We ran DFT (PBEsol) on AlPdNiIn [F-43m] and found that its stiffness matrix element C44 is 46.31 GPa, its isotropically averaged Drude plasma energy is 7.404 eV, its ρ × λ (directional average) is 8.160 10⁻¹⁶ Ω m², its Poisson's ratio ν_H in the Hill approximation is 0.408, its polycrystalline longitudinal sound velocity is 4.717 km s⁻¹ and its speed of sound (shear waves, polycrystal) is 1.860 km s⁻¹.
When rhombohedral SnPb3Se3Te [R3m, rhombohedral] is calculated with DFT (PBEsol), the stiffness matrix element C44 is 12.49 GPa.